Calculated properties

When the abstraction reaction Al(CH3)3 + H → Al(CH2)(CH3)2 + H2 in the gas phase is calculated with ωB97X-D3(BJ), the d(C-H) for the reacting bond of reactant 1 is 1.10 angstrom, the MBO of the reacting C–H bond in reactant 1 is 0.94, the Hirshfeld charge q_Al in reactant 1 is 0.59 e and the Hirshfeld charge of the reaction-site C atom in the first reactant is -0.32 e.
We ran PBEsol at r2SCAN's lattice on the O self-interstitial neighboring a Si substitutional on Ga (O_i–Si_Ga) in indium gallium zinc oxide (InGaZnO4) in No. 10 (Ga/Zn row ordering, q = -1, point group C1) and found that its average distance between the defect Si atom and 4 neighboring O atoms is 1.703 angstrom and its length of the 2nd shortest O–Si bond at the defect center is 1.704 angstrom.
We ran CCSD(T)//ωB97X-D3(BJ) on dissociative electron attachment to gas-phase SiH3(SH) yielding SiH2(SH)⁻ + H (remark: not checked against measurements) and found that its reaction threshold energy from thermochemistry at 0 K is 2.09 eV.
We ran PW6B95-D3(BJ)//ωB97X-D3(BJ) on the gas-phase ligand exchange Nb(N(CH3)2)5 + AlH3 → NbH(N(CH3)2)4 + AlH2(N(CH3)2) (remark: not checked against measurements) and found that its enthalpy change from reactants to products at 298 K is -33.5 kJ/mol.
When a single Ru adatom on Cu(100) with 0.25 ML Pt substituted into the top layer is calculated with r2SCAN+rVV10 (remark: this method missed its lab check on metal adatoms; the adatom is metastable, as it's lower once it enters or rearranges the surface; the added element's arrangement is assumed), the adatom binding energy relative to the free atom (negative = bound) is -4.032 eV.
When AlB2-type TaB2 (after r2SCAN structural relaxation) is calculated with HSE06 + Boltzmann transport with a constant mean free path (remark: the same calculation in r2SCAN missed its lab check), the Hall carrier concentration nH at 295 K (from the magnitude of the mean RH) is 5.57 ×10²² cm⁻³ and the μH/λ at 295 K (mean free path λ in nm) is 1.95 cm²/Vs.
We ran ωB97M-V//ωB97X-D3(BJ) on gaseous Be (name: beryllium atom) (remark: not checked against measurements) and found that its adiabatic ionization potential is 9.03 eV.
When a single gas-phase pair of neutral Na and Cr atoms (energies in the center-of-mass system, collision at zero impact parameter, lowest state found) is calculated with scalar-relativistic MP2 (remark: not checked against measurements; less sure, as one determinant describes the pair poorly), the distance of closest approach at 1 eV is 2.023 angstrom.
We ran DFT-PBEsol on a 3-atom Au cluster on α-cristobalite SiO2(101) with 4.9 F per nm² (unreacted with the surface) (remark: the same calculation in r2SCAN+rVV10 missed its lab check; the flat form isn't level) and found that its energy of the heaped or upright form less the flat-lying form is -0.08 eV.
When the formation of AlH2* and N(CH3)2* from AlH2(N(CH3)2)* on the Al3Ta(110) surface terminated by Al atoms is calculated with rev-vdW-DF2, the d(Al–N) at the transition state for the bond being cleaved is 2.89 angstrom, the rigid-slab imaginary frequency at the first-order saddle point, given as a positive number is 183 cm-1, the Bader charge on the adsorbate in the transition state (net) is -1.13 e and the change in forward activation energy on including zero-point energy is -0.06 eV.
When N occupying the oxygen site in amorphous 1:1:4 In-Ga-Zn oxide (O site originally coordinated by two Ga at 1.85 and 1.85 Å and one Zn at 1.92 Å) is calculated with DD-PBE0 (remark: a learned potential made the glass; not checked against measurements, and a related check on crystals missed; a single hole may be bound too weakly; one site in one model), the effective correlation energy U_eff is 0.25 eV.
We ran rev-vdW-DF2 on an adlayer of RhCp on Rh(111) (lateral cell area: 1.57 nm²) and found that its Φ at 0.6 adsorbates per nm² is 4.70 eV, its mean Bader partial charge summed over each adsorbate, at 0.6 adsorbates per square nanometer is 0.28 e, its Φ at 1.9 adsorbates per nm² is 3.92 eV, its mean Bader partial charge summed over each adsorbate, at 1.9 adsorbates per square nanometer is 0.15 e, its Φ at 2.5 adsorbates per nm² is 3.83 eV and its mean Bader partial charge summed over each adsorbate, at 2.5 adsorbates per square nanometer is 0.12 e.